interstitial Mg in organosilicate glass (SiCOH) with a CH3/Si ratio of 2/3 (net charge +1, mean of per-cell minimum-energy sites) was studied in r2SCAN (remark: this method missed its lab check; the glass is a bond-switching model), where its distance from Mg to its nearest atom equals 2.13 Å. Mg on Ga's site at the Ga core of the perfect 60° dislocation in GaAs (F-43m) (Burgers vector 1/2⟨110⟩, line along ⟨110⟩, glide plane (111), core structure: glide set, with a 5/7 ring and a single period, one defect per 16.0 Å of line) was studied in r2SCAN, where its distance from Mg to its nearest atom (in the bulk, charge -1) equals 2.54 Å and its Löwdin charge of Mg (in the bulk, charge -1) equals 1.43 e.